First-principles data

| Crystal | Symmetry | System | experiment | Method | Remark | Result |
|---|---|---|---|---|---|---|
| ZnGa2O4 | Imma | - | ZnGa2O4 (spinel, Fd-3m): bulk modulus 233 GPa | GFN1-xTB (tight binding) | - | B0 101 GPa |
| Tl4AsBi3 | P-43m | - | - | SevenNet-0 (machine-learned potential) | - | enthalpy of formation 0.18 eV atom⁻¹ |
| In2NBi | P4/nmm | - | - | MACE-MPA-0 (machine-learned potential) | without LO-TO splitting | highest Γ-point phonon frequency 348 cm⁻¹ |
| ScNa2PS4 | P2/m | - | - | r2SCAN+D3(BJ)-ATM | - | enthalpy of formation -1.32 eV atom⁻¹ |
| Ti2N | P-3m1 | - | - | HSE12s | doubtful: the cell is unstable against strain in DFT | elastic stiffness constant C44 51.21 GPa; Voigt-Reuss-Hill Poisson ratio ν_VRH 0.298; isotropic aggregate VP 8.230 km s⁻¹; vt (polycrystal) 4.413 km s⁻¹; θD from elastic constants 639.8 K |
| hexagonal Mg3BN3 | - | (0001)-plane biaxial strain: -1.5% | - | PET-MAD-S 1.6 (machine-learned potential) | - | energy relative to the unstrained structure 3.804 meV/atom; mean in-plane stress (negative in compression) -3.365 GPa |
| ZrIrCuZn | I-4m2 | - | - | vdW-DF-cx | - | V/N 15.0 Å^3/atom |
| ordered Mg0.5Zn0.5O | R3m | - | - | GGA-PBEsol | - | lattice parameter a 3.229 Å; unit-cell parameter c 31.50 Å; calculated density 4.264 g/cm³; average nearest-neighbour interatomic distance 1.971 Å; shortest Zn–X distance (X in the first shell) 1.969 Å; distance from Zn to its farthest first-shell neighbor 1.980 Å |
| SrPdAg4 | P-6m2 | -1% biaxial strain in the (10-10) plane | - | r2SCAN meta-GGA | - | density of states N(E) averaged over approximately EF ± 0.2 eV 0.284 states/eV per atom; energy relative to the unstrained structure 1.934 meV/atom; mean in-plane stress (negative in compression) -1.470 GPa |
| IrCo3GeSi3 | R3 | - | - | rev-vdW-DF2 | - | calculated band gap 0.00 eV |
| In6AlN6Sb | R3m | - | - | GGA-PBEsol | - | enthalpy of formation -0.09 eV atom⁻¹ |
| CuV | P2_1/m | - | - | GGA-PBEsol | - | EPC constant λ 0.645; conduction-electron mean free path at 300 K 3.204 nm |
| Ag2Te | P2_12_12_1 | - | Ag2Te (hessite, monoclinic, P21/c): density 8.4 g/cm³ (specific gravity of mineral) | r2SCAN meta-GGA | - | calculated density 8.159 g/cm³; average nearest-neighbour interatomic distance 2.808 Å; lattice parameter a 4.533 Å; b-axis length 7.561 Å; unit-cell parameter c 8.155 Å; mean bond length between the Te site and its 7 nearest neighbours 2.969 Å |
| Al3GaAs2Sb2 | P3m1 | sheared by +2.25% between the [0001] and [11-20] axes | - | PET-OMat-S (machine-learned potential) | without LO-TO splitting | highest Γ-point phonon frequency 353 cm⁻¹ |
| ThZnLi2Te4 | P2/m | - | - | CAM-B3LYP | - | calculated direct gap Eg,dir 3.875 eV |
| ZnAu2Y3 | P4/mmm | - | - | HSE06 hybrid DFT | - | calculated band gap 0.00 eV |
| PdAgN2 | P63/mmc | - | - | GGA-PBEsol | doubtful | resistivity ρ at 300 K 126.3 μΩ-cm |
| SnGe4C | Imm2 | P = 3 GPa | - | GGA-PBEsol | - | density of states N(E) averaged over approximately EF ± 0.2 eV 0.169 states/eV per atom |
| Mo3Co2Ni | P-6m2 | - | - | r2SCAN meta-GGA | - | V/N 13.1 Å^3/atom |
| GaAl3N3P | Amm2 | -1.5% uniaxial strain along [010] | - | HSE06 hybrid DFT | - | calculated band gap 0.45 eV |
| NbNi2Ga | P4/mmm | - | - | SevenNet-0 (machine-learned potential) | - | B0 162 GPa |
| GaPdO2 | P6_3/mmc | - | - | GGA-PBEsol | - | lowest ω_opt(Γ) (< 0 if imaginary) 58.52 cm⁻¹; ρab (phonon-limited, 300 K) 3.113 μΩ-cm; phonon resistivity ρph parallel to c at T = 300 K 63.49 μΩ-cm; EPC constant λ 0.067; conduction-electron mean free path at 300 K 54.49 nm |
| Al3CuNi2 | Cmmm | P = 5 GPa | - | r2SCAN+rVV10 | - | density of states N(E) averaged over approximately EF ± 0.2 eV 0.250 states/eV per atom |
| HgCd2MgS4 | Pm | +2.4% [001] uniaxial strain, lateral dimensions fixed | - | GGA-PBEsol | doubtful | average electronic part of the relative permittivity 6.304; long-wavelength refractive index n∞ averaged over polarisation directions 2.511 |
| Pd7In | Fm-3m | - | - | vdW-DF-C09 | doubtful | density of states N(E) averaged over approximately EF ± 0.2 eV 1.383 states/eV per atom |
| ZnMg3STe3 | R3m | - | - | GGA-PBEsol | - | direction-averaged hole mass mh (harmonic mean) 0.337 m_0; G_VRH 15.46 GPa; VRH Young's modulus 41.38 GPa; elastic stiffness constant C11 67.48 GPa; elastic stiffness constant C12 31.23 GPa |
| Ga2Mg2PN | Imma | - | - | DFT-LDA | - | enthalpy of formation -0.33 eV atom⁻¹ |
| Ga2CoNb | P4/mmm | - | - | GGA-PBEsol | - | lowest ω_opt(Γ) (< 0 if imaginary) 122.5 cm⁻¹ |
| AsTeCl | P63mc | - | - | LDA (VWN) | - | calculated band gap 0.95 eV |
| WNb3CN2 | Imm2 | - | - | MS-B86bl | - | density of states N(E) averaged over approximately EF ± 0.2 eV 0.350 states/eV per atom |
| Sn3Pb5Se8 | R-3m | - | - | PET-OMat-S (machine-learned potential) | without LO-TO splitting | highest Γ-point phonon frequency 145 cm⁻¹ |
| CoRh2Ru2 | Immm | - | - | r2SCAN meta-GGA | - | lattice parameter a 2.662 Å; b-axis length 3.712 Å; unit-cell parameter c 13.27 Å; calculated density 11.82 g/cm³; average nearest-neighbour interatomic distance 2.555 Å |